DFT results

[rev-vdW-DF2] Ru(EtCp)(dmpd) adsorbed on Ru(0001) precovered with 5.0 H per nm², 1.59 nm² cell, dmpd: 2,4-dimethylpentadienyl (remark: the search may have missed a lower arrangement of the layer): d(C_ads–Ru_surf), shortest = 2.33 Å, d(H_ads–Ru_surf), shortest = 1.94 Å, d_max(Ru-C) within the adsorbate = 2.29 Å, max. C-C bond length (adsorbate) = 1.53 Å, adsorbate C–H bond length = 1.15 Å